DFT results

Q: What does r²SCAN+rVV10 give for WSe2 (P63/mmc, No. 194) (2H polytype, in tension along [10-10], other stresses relaxed)?
A: The gap between the layers (at 0% tensile strain) is 3.254 Å, the gap between the layers (at 1% tensile strain) is 3.253 Å, the gap between the layers (at 2.5% tensile strain) is 3.251 Å, the gap between the layers (at 5% tensile strain) is 3.242 Å, the gap between the layers (at 7.5% tensile strain) is 3.228 Å and the gap between the layers (at 10% tensile strain) is 3.217 Å.